Computed values

InGaZnO4 in P2/m, interstitial N, with its cations ordered, net spin 0 μB at charge +5 and 1 μB at charge +4 by hybrid DFT (HSE06) (remark: a lower electronic state was found; one charge is never the lowest (negative U); an unsure charge correction; such values missed their lab check) → relaxation energy (charge +5, from the geometry of charge +4) 1.73 eV, Huang Rhys factor (charge +5, from the geometry of charge +4) 53, effective phonon energy (charge +5, along the +5/+4 configuration coordinate) 30 meV, relaxation energy (charge +4, from the geometry of charge +5) 1.57 eV, Huang Rhys factor (charge +4, from the geometry of charge +5) 46, effective phonon energy (charge +4, along the +5/+4 configuration coordinate) 31 meV
gas-phase reaction ZnCl2 → ZnCl + Cl by ωB97M(2)//PBE0-D3(BJ) → bond dissociation enthalpy at 298 K 428.0 kJ/mol
N at the [1-100](11-21) STGB in hcp Ru (tilt axis [1-100], boundary plane (11-21)), Γ = 1/0.84 atoms/nm² by DFT (r2SCAN) (remark: only its sign was checked against measurements; the host has moments that may be an artifact) → Rice-Wang change in the work of separation per solute atom (negative if embrittling) (solute at its most stable site on either fracture surface) -2.17 eV, change in the work of separation per area (solute at its most stable site on either fracture surface) -0.42 J/m²
In-substituted Ge (Fd-3m, dopant site fraction 3.12%, dopant density 1.4×10²¹ cm⁻³), periodically repeated neutral dopants, lattice constants fixed at the undoped r2SCAN values, no SOC, L-point conduction band edge by TASK on r2SCAN geometries (remark: the same calculation in HSE06 missed its lab check) → rise of the absorption edge (undoped host with as many holes in rigid bands) 0.974 eV, optical effective mass (undoped host with as many holes in rigid bands) 0.297 m_e, unscreened plasma energy (undoped host with as many holes in rigid bands) 2.52 eV